According to DFT-LDA, perovskite-phase SrTiO$_{3}$ with La occupying 1 of the Sr sites and Al occupying 1 of the Ti sites in 4 formula units (lowest arrangement found, (111) film clamped to the lattice of SrRuO3, space group P1, pseudocubic axes a ≤ b ≤ c) (remark: the same calculation in r2SCAN+rVV10 missed its lab check; functionals disagree on how polar it is; for one orientation of the dopants; the cell is polar, so this may be a frozen ferroelectric's response; r2SCAN+rVV10 missed a lab check of how strain shifts anatase's soft mode; omits the quantum motion that keeps real SrTiO3 non-polar) has a soft-mode dielectric strength normalised to the sum over all polar phonons (E ∥ c) of 0.12.

At the r2SCAN+rVV10 level, anatase TiO2 with 1 Al for Ti and 1 Cl for O in 8 formula units (lowest arrangement found, stress-free, space group P1, the ideal anatase cell's axes a ≤ b) (remark: this method missed its lab check; the cell is polar, so this may be a frozen ferroelectric's response) shows a soft-mode dielectric strength normalised to the sum over all polar phonons (E ∥ c) of 0.28.

According to r2SCAN+rVV10, perovskite SrTiO3 with 1 Ti vacancy and 2 O vacancies in 8 formula units (lowest arrangement found, stress-free, space group P1, pseudocubic axes a ≤ b ≤ c) (remark: this method missed its lab check; the cell is polar, so this may be a frozen ferroelectric's response; omits the quantum motion that keeps real SrTiO3 non-polar) has a soft-mode dielectric strength normalised to the sum over all polar phonons (E ∥ c) of 0.17.